First-principles data

## anatase (titanium dioxide)
DFT-PBEsol results
frequency of the lowest Γ-point optical mode (negative values denote imaginary frequencies): 139.7 1/cm
average ε∞: 6.715
experiment: electronic permittivity = 6.25 (anatase, single crystal, from square of refractive index)

## 2H-WS2 (space group P63/mmc)
GFN1-xTB (tight binding) results
remark: doubtful: it relaxed to a cell whose proportions differ from the given one's by over 8%
frequency of the lowest Γ-point optical mode (negative values denote imaginary frequencies): 23.66 1/cm